At the GGA-PBEsol level, a neutral P monovacancy (site 1 of 3) in tetragonal Ca₂Cu₆P₅ (space group I4/mmm) (26-atom simulation cell, with respect to the elemental phases) shows a formation energy of 1.7 eV. According to rVV10, a neutral Ga monovacancy (site 4 of 7) in trigonal Ga₇AlTeSe₇ (space group P3m1) (48-atom simulation cell, with respect to the elemental phases) has a formation energy of 2.5 eV. According to r²SCAN, a neutral Ti monovacancy in tetragonal TiCo₄Al₅ (space group P4/mmm) (40-atom simulation cell, with respect to the elemental phases) (remark: doubtful: it includes the strain energy of another functional's geometry) has a formation energy of 2.3 eV. At the DFT-LDA level, a neutral H interstitial in Ni6InSb (space group P-6m2) (24-atom cell, from the pure elements) (remark: doubtful: it includes the strain energy of another functional's geometry) shows a formation energy of -0.7 eV.